Crystal	System	Method	Remark	Lowest single-hop barrier (charge 0, H moves among the metals) [eV]
oxygen vacancy occupied by two hydrogen atoms in low-density amorphous InGaZnO4 (4.75 g/cm³)	site mean	hybrid DFT (HSE06)	a learned potential made the glass; not checked against measurements	0.79